Calculated properties

## Ag₁₆BiGa₇B₈S₃₂ (I-4, No. 82)
HSE results
calculated band gap: 2.0 eV

## CaB2N2H10 (C2)
HSE results
calculated band gap: 5.2 eV

## Mg₂HgS₃ (Cmc2₁, No. 36)
HSE results
calculated band gap: 3.0 eV

## Y4BeS2 (Cmcm)
r²SCAN results
calculated band gap: 0.0 eV

## alpha-Ge₃N₄
HSE results
calculated band gap: 3.8 eV

## In4Sb3As (I-42m)
HSE results
calculated band gap: 0.3 eV

## CuAuAl₂O₄ (P-6m2, No. 187)
HSE results
calculated band gap: 2.2 eV

## ZrOSe (P2₁3, No. 198)
HSE results
calculated band gap: 3.0 eV

## Er₄PSe₃ (Cmmm, No. 65)
r²SCAN results
remark: 4f levels left out
calculated band gap: 0.0 eV

## Sn3Se4 (R-3m)
r²SCAN+rVV10 results
calculated band gap: 0.0 eV

## Mg₁₆Ga₇AlP₈N₃₂ (Cm, No. 8)
r²SCANh results
calculated band gap: 4.0 eV

## Si(CN2)2 (Pn-3m)
GW (G0W0 from r²SCAN) results
calculated band gap: 7.0 eV